DFT results

DFT-HSE06 predicts that an O atom (bonded to 4 Hf at 2.09 to 2.26 Å; 5.3 Å into the orthorhombic HfO2 from the interface) in a stack of orthorhombic-phase (100) HfO2 on top of a-SiO2 (remark: one small model of the interface) has an intrinsic-atomic-orbital (IAO) charge of O (ground state) of -0.77 e.
DFT-HSE06 predicts that an O atom (bonded to 1 H at 0.98 Å, 1 Zn at 1.95 Å and 1 In at 2.16 Å; bonded to the added H; 4.1 Å into the amorphous In3GaZn2O8 from the interface) at an O vacancy with added 2 H (charge +2; 6.0 Å into the amorphous In3GaZn2O8 from the interface) in a stack of amorphous Al2O3 film on amorphous In3GaZn2O8 (remark: one small model of the interface; includes a wider rearrangement of the stack; the passivant doesn't stay bonded at the defect) has an intrinsic-atomic-orbital (IAO) charge of O (ground state) of -0.87 e.
DFT-HSE06 gives an O atom (bonded to 1 H at 0.97 Å, 1 Hf at 2.08 Å and 1 Zr at 2.20 Å; bonded to the added H; 3.2 Å into the orthorhombic Hf0.5Zr0.5O2 from the interface) at interstitial H (charge +1; 2.2 Å into the orthorhombic Hf0.5Zr0.5O2 from the interface) in a stack of orthorhombic Hf0.5Zr0.5O2(100) on amorphous SiO2 (remark: one small model of the interface; the alloy is an ordered stand-in) an intrinsic-atomic-orbital (IAO) charge of O (ground state) of -0.76 e.
DFT-HSE06 gives an O atom (bonded to 2 Si at 1.61 to 1.68 Å with an angle of 148°; 3.4 Å from the defect's centre; 0.5 Å into the amorphous SiO2 from the interface) at a Si dangling bond (backed by three Si, a centre of the Pb family) (charge -1; 0.6 Å into the Si from the interface) in a stack of nitrided SiO2/Si(110) (remark: one small model of the interface) an intrinsic-atomic-orbital (IAO) charge of O (ground state) of -0.90 e.
DFT-HSE06 gives an O atom (bonded to 2 Si at 1.59 to 1.61 Å with an angle of 134°; 4.1 Å from the defect's centre; 0.7 Å into the amorphous SiO2 from the interface) at an O vacancy (charge 0; 2.7 Å into the amorphous SiO2 from the interface) in a stack of layer of SiO2 on top of Si3N4 (remark: one small model of the interface) an intrinsic-atomic-orbital (IAO) charge of O (ground state) of -0.93 e.
DFT-HSE06 gives an O atom (bonded to 1 C at 1.46 Å and 1 Si at 1.65 Å with an angle of 110°; 0.6 Å into the amorphous SiO2 from the interface at the C face (000-1) of 4H-SiC) in a stack of 4H-SiC with SiO2 films on its polar faces (model 3) (remark: one small model of the interface) an intrinsic-atomic-orbital (IAO) charge of O (ground state) of -0.66 e.
DFT-HSE06 gives an O atom (bonded to 1 Si at 1.63 Å, 1 Al at 2.03 Å and 1 Ga at 2.03 Å; bonded to the added Si; 0.9 Å into the amorphous InGaZnO4 from the interface) at Si on Ga's site with added H (charge +2; 2.2 Å into the amorphous InGaZnO4 from the interface) in a stack of amorphous Al2O3 film on amorphous InGaZnO4 (remark: one small model of the interface; includes a wider rearrangement of the stack) an intrinsic-atomic-orbital (IAO) charge of O (ground state) of -0.86 e.
DFT-HSE06 predicts that an O atom (bonded to 2 Si at 1.61 to 1.64 Å with an angle of 147°; 2.6 Å into the amorphous SiO2 from the Si/SiO2 interface at the channel's lower face) in a stack of film of Hf0.5Zr0.5O2 on SiO2-covered Si(001) (remark: one small model of the interface) has an intrinsic-atomic-orbital (IAO) charge of O (ground state) of -0.92 e.